rhombohedral ordered Pt3Te1.5Se0.5 (R3, rhombohedral)
functional: rev-vdW-DF2
calculated electronic band gap: 0.0 eV

Ga4Ge4Te3S (Pm)
functional: DFT-HSE06
remark: doubtful: the result may owe much to the strain of another method's geometry
calculated electronic band gap: 0.6 eV

rhombohedral Ga3Al2P2N3 (R3m, rhombohedral)
functional: DFT-PBEsol
calculated electronic band gap: 0.0 eV

tetragonal AgInI4 (I-4, tetragonal), at 3 GPa
functional: DFT-HSE06
calculated electronic band gap: 2.6 eV

trigonal PbCdSSe (P3m1, trigonal)
functional: DFT-HSE06
calculated electronic band gap: 2.0 eV

rhombohedral ordered In0.4Ga0.6As0.6P0.4 (R3m, rhombohedral)
functional: N12
calculated electronic band gap: 0.2 eV

eta-AuSn4 (Ccce), +1.6% biaxial strain in the (001) plane
functional: HSE03+SOC
calculated electronic band gap: 0.0 eV

triclinic ZnTiO3 (P-1, triclinic)
functional: HISS
calculated electronic band gap: 6.0 eV
measured: ZnTiO3 (R-3): band gap = 3.1 eV

InGa2N2As (Imm2), -1.5% biaxial strain in the (001) plane
functional: DFT-HSE06
calculated electronic band gap: 0.0 eV

Sc2InN3 (Immm), +2% uniaxial strain along [100]
functional: DFT-HSE06
calculated electronic band gap: 2.3 eV

zinc-blende ZnTe, +1.6% uniaxial strain along [111]
functional: DFT-HSE06
calculated electronic band gap: 2.1 eV
measured: unstrained ZnTe (F-43m): band gap = 2.26 eV (bulk)

rhombohedral CaBr2 (R-3m, rhombohedral), on the lattice of CaCl2
functional: LDA+SOC
calculated electronic band gap: 3.5 eV